First-principles data

Within DFT-PBEsol, the (010) surface of Cs2O6BrCl in Cm (12.8 Å film) is found to have a mean distance to the closest neighbouring atom of 1.896 Å, a distance between the top and bottom atomic planes of the slab of 11.86 Å and a shortest interatomic distance d$_{min}$ of 1.492 Å.

A free-standing 2D crystal of NiO$_{8}$ICl in R3, No. 146 (2 layers) was studied in rVV10 (remark: doubtful), where its electron affinity (EA) equals 7.47 eV.